* trigonal MnFeNi (space group P3m1): BLYP mean density of states in a window of roughly ±0.4 eV centred on EF 1.575 states/eV per atom
* rhombohedral InGaSe2 (space group R3m): PBEsol (remark: doubtful: the gap is so narrow that the bands may be inverted) hole conductivity effective mass (directional harmonic mean) 0.093 m0
* orthorhombic RhCoPtAl3 (space group Immm): PET-OMat-S (machine-learned potential) ΔHf -0.86 eV/atom
* Pd (space group Fm-3m), neutral Pd vacancy, 27-atom cell, from the pure elements: PBEsol ΔEf 1.51 eV; vs expt.: Pd (fcc, Fm-3m): vacancy formation energy 1.85 eV
* orthorhombic Lu2YN3(010) surface (space group Immm), 4.8 Å film: r²SCAN valence band maximum below the vacuum level 2.95 eV
* monoclinic Sc3Al2InN6 (space group Cm): PBEsol average volume per atom 10.6 Å³/atom
* dhcp Al (space group P63/mmc): r2SCAN+D4 mean density of states in a window of roughly ±0.4 eV centred on EF 0.332 states/eV per atom
* w-boron nitride(11-20) surface (space group P6_3mc), 3.8 Å film: PBE average nearest-neighbor distance 1.461 Å, extent of the slab's atomic coordinates along the surface normal 2.531 Å, smallest interatomic separation 1.417 Å
* hexagonal LiCaSn (space group P-6m2), zinc substituting for lithium (3-fold site), 1 in 12: rev-vdW-DF2 (remark: doubtful: it includes the strain energy of another functional's geometry) substitutional energy -0.04 eV
* monoclinic SnPb2CdZnSe5 (space group Cm): PBEsol theoretical band gap 0.32 eV
* orthorhombic La2OS2(010) surface (space group Pnma), 4.1 Å film: PBE+D3(BJ) valence band maximum below the vacuum level 5.05 eV
* rhombohedral Mg4ZnO5 (space group R-3m), indium substituting for zinc, 1 in 4: PBE (remark: doubtful) total magnetization of the cell 0.121 μB, maximum local spin moment 0.012 μB